Calculated properties

r2SCAN+rVV10 predicts that the etch step (*Si)SiCl3 → *SiCl + SiCl2(g) (SiCl2 leaving; once the site has reacted with 2 HCl) on Si(111) with one Cl bonded to every outermost Si atom (simulation cell with a 1.15 nm² cross-section parallel to the surface) (remark: includes the strain of a crowded layer) has a length of the new Si-Cl bond in the product of 2.11 Å.